First-principles data

- TiN on 9 monolayers of AlN on −2.4%-strained GaN with indium in atomic plane 3 of the channel: PBEsol (remark: planes in order from the GaN) sheet carrier density n$_{s}$ 18.3 10¹²/cm², average Φ$_{B}$ 1.94 eV, smallest out-of-plane buckling of a nitride atomic layer 0.60 Å, depth of the channel electron gas 5.76 Å, subband spacing 1.18 eV